Au/Ti(0001) (single adatom, 3% biaxial tensile strain); DFT (PBEsol); d_min(adatom–Ti) at the saddle point of the lowest-energy hopping path 2.59 Å; h_TS of the easiest hop (zero at the clean surface's outermost atom) 1.90 Å; abs(m_s) of the adatom from Hirshfeld partitioning, saddle point of the lowest-barrier hop 0.02 Bohr magnetons
amorphous In-Zn-O with In:Zn = 1:5, O atom (bonded to 4 Zn; 3.46 Å from the defect) at interstitial H (charge -1; as H on metal; nearest metals Zn at 1.7 Å, Zn at 1.7 Å, Zn at 1.9 Å, Zn at 3.1 Å and Zn at 3.2 Å); r2SCAN meta-GGA (remark: not checked against measurements; a learned potential made the glass; usually not the lowest form at this charge; without the cell's charged background, about 0.2 eV higher per unit of positive charge; with the core hole its sign may differ); O 1s BE shift (initial state only) vs. mean O BE of the defect-free film 0.00 eV; O 1s binding energy shift in the initial-state approximation, relative to the same atom without the defect 0.36 eV
gas-phase reaction Ir2Cl6 → 2 IrCl3; rev-vdW-DF2//PBE0-D3(BJ) (remark: not checked against measurements; an entropy counts only the lowest spin's states; a ground state's spin is unsure); ΔH_298 of dissociation 253.7 kJ/mol
C interstitial near the 4H-SiC(11-20)/nitrided SiO2 interface, 0.9 Å into the 4H-SiC from interface 2, bonded to 1 O at charge +2, bonded to 1 N + 3 Si at charge -2, Fermi level at the VBM of 4H-SiC, against graphite; HSE06 hybrid DFT (remark: one site in one model; includes a wider rearrangement of the stack; not checked against measurements); formation energy (q = -2) 10.96 eV
clean Al(111), surface Al atom (bonded to 9 Al, and to B of the adsorbate; 0.1 Å above the adsorbate-free surface's top heavy atom) beside the adsorbed product of the step BH3 → BH2* + H*, adsorbate coverage of 0.91 per nm²; r²SCAN ΔSCF on r²SCAN+rVV10 geometries (remark: its lab check passed, but had no case like this; the product may have lower forms); E_B(Al 2p3/2) (E_F = 0, calibrated to one experimental line) 72.45 eV; XPS chemical shift of Al 2p3/2 from the substrate component -0.20 eV; initial-state contribution to the substrate-referenced aluminum 2p3/2 binding-energy shift -0.26 eV; ΔBE_final(Al 2p3/2) vs. substrate peak 0.06 eV
clean Rh(111), ordered monolayer of the carboxylic acid C7H5F9O2 (R-COOH → RCOO* + ½ H2, R = 1H,1H,2H,2H-perfluorohexyl), 2.68 molecules/nm², 1 per cell; BEEF-vdW on rev-vdW-DF2 geometries (remark: this kind of calculation missed its lab check; such changes were mostly too negative); coating-induced work function change -0.32 eV
MgO in Fm-3m, Al on Mg's site next to N on O's site, charge +1, spin 1/2, about C2v symmetry, nucleus: Mg with 5 O at 2.10 to 2.11 Å and 1 N at 2.24 Å, 2.24 Å from the atom with the most spin; PBEsol on HSE06 geometries; ²⁵Mg nuclear quadrupole coupling constant 0.35 MHz; net spin within the atom's Voronoi cell -0.003 electrons
bare Si(001)-2×1, band of the Si-H stretch of SiH3 bonded to Si (the higher in wavenumber of 2 such; one mode per cell) at the reacting site after the step Si2H6(g) → Si2H5* + H* (at the two atoms of one dimer (bare Si and bare C)), 2.4 nm² per periodic cell; rev-vdW-DF2 (remark: not checked against measurements; the product may have lower forms); I_IR per cell (E ⊥ surface) 0.7 km/mol